First-principles data

According to PBEsol, Sc₄GaN₅ (space group Immm, #71) has a B0 of 213 GPa.
According to Stillinger-Weber (force field), Hg3Zn3Se2S2Te2 (space group Cm) has a B0 of 65 GPa.
At the PET-MAD-S 1.6 (machine-learned potential) level, YScPd₂ (space group P4/mmm, #123) shows a B0 of 86 GPa.
At the r2SCAN level, Mg₃RuPd₂InGe₂ (space group Amm2, #38) shows a B0 of 105 GPa.
At the MACE-MPA-0 (machine-learned potential) level, Fe₃CoB₂ (space group Fmm2, #42) shows a B0 of 233 GPa.
At the MACE-MPA-0 (machine-learned potential) level, Ti₄Fe₂Ir₄Pd₂ZnGa₃ (space group Fmm2, #42) shows a B0 of 185 GPa.
According to PBEsol, NaLiCaBr₄ (space group Cm, #8) has a B0 of 15 GPa.
At the MACE-MPA-0 (machine-learned potential) level, La₄Ir₃RhAu₂ (space group Cm, #8) shows a B0 of 88 GPa.